First-principles data

| formula | case | method | ∫(ρ↑ − ρ↓) dV over the atom's Voronoi cell [electrons] |
|---|---|---|---|
| baddeleyite-type HfO2 | Sn_Hf–W_Hf center, charge +1, spin 1/2, about C1 symmetry, nucleus: Hf with 7 O at 2.04 to 2.29 Å, 3.42 Å from the atom with the most spin | r2SCAN on HSE06 geometries | 0.006 |